DFT results

tetragonal ScFe2Si2 (space group I4/mmm)
functional: r2SCAN
density: 4.92 g/cm³
energy above competing phases: 30 meV/atom
cohesive energy: 5.08 eV/atom
states at Fermi level: 0.35 per eV per atom

strontiohurlbutite (SrBe2(PO4)2)
functional: G0W0@r2SCAN
calculated excess of the least direct gap over the band gap by G0W0, before the exciton: 0.00 eV

monoclinic GdCu3O6 (space group C2/m)
functional: r2SCAN
formation energy: -1.3 eV per atom

tetragonal NaLaOS (space group P4/nmm)
functional: r2SCANh
calculated least direct gap: 4.31 eV
density: 4.40 g/cm³
energy above competing phases: 70 meV/atom

half-Heusler ScNiBi (space group F-43m)
functional: r2SCAN
density: 8.67 g/cm³
energy above competing phases: -142 meV/atom
cohesive energy: 4.36 eV/atom

tetragonal LaGaAlH (space group I41md), element: H
functional: r2SCAN
mean binding energy of the H: 0.63 eV per atom
swelling with the H, against the emptied crystal: -2.7 %
energy above rivals with all the H removed: 17 meV per atom
size of the swelling with its H: 2.7 %
mean binding energy of H: 0.63 eV

triclinic Mg5TeO6(TeO3)2 (space group P1)
functional: HSE06
calculated band gap: 4.8 eV

monoclinic AgAuF5 (space group P2/c)
functional: r2SCAN
formation energy: -1.2 eV per atom

cubic Ca2C (space group Fm-3m)
functional: r2SCAN+rVV10
density: 2.52 g/cm³
energy above competing phases: 371 meV/atom
cohesive energy: 3.84 eV/atom

monoclinic U2Mo3Si4 (space group P21/c)
functional: PBEsol, Reuss's bound at 300 K
Reuss bulk modulus at 300 K by PBEsol: 171 GPa

hexagonal MnNiGe (space group P-62m)
functional: PBE
volume: 13 Å³ per atom

Rb2NaGdCl6 (space group Fm-3m)
functional: r2SCAN+rVV10
bulk modulus: 24 GPa

orthorhombic lanthanum carbonate hydroxide (space group Imm2)
functional: r2SCAN+rVV10
net magnetic moment: 0.0 μB per atom

CuZnF4 (space group P21/c)
functional: r2SCAN
calculated least direct gap: 1.45 eV

Be(OCN)2 (space group P-4m2)
functional: r2SCAN+rVV10
density: 1.94 g/cm³
energy above competing phases: 340 meV/atom
cohesive energy: 5.78 eV/atom

tetragonal Sc3Os2Al (space group P4/mmm)
functional: r2SCAN
bulk modulus: 130 GPa

tetragonal SrV2F12 (space group P-4m2)
functional: r2SCAN+rVV10
volume: 15 Å³ per atom

LiAgBa2O4 (space group P4/mmm)
functional: HSE06
calculated least direct gap: 2.16 eV

orthorhombic Ca3Zn5Ge (space group Ima2)
functional: PBEsol
net magnetic moment: 0.0 μB per atom

tetragonal Cs2LiAlP2 (space group P-4m2)
functional: r2SCAN+rVV10
net magnetic moment: 0.0 μB per atom

9R perovskite barium metasilicate
functional: r2SCAN
density: 5.98 g/cm³
energy above competing phases: 256 meV/atom
cohesive energy: 6.03 eV/atom
expt.: BaSiO3 (P212121): density = 4.4 g/cm³ (given as specific gravity)

RbOsO4 (space group I41/a)
functional: r2SCAN
lead of parallel spins over the best other order: -8.3 meV per magnetic atom

tetragonal NaHgO (space group I4/mmm)
functional: r2SCAN+rVV10
net magnetic moment: 0.0 μB per atom

MgMnF6 (space group Fm-3m)
functional: PBE
density: 2.86 g/cm³
energy above competing phases: 7 meV/atom
cohesive energy: 4.34 eV/atom
expt.: MgMnF6 (LiSbF6 type, R-3): density = 3.39 g/cm³ (X-ray density)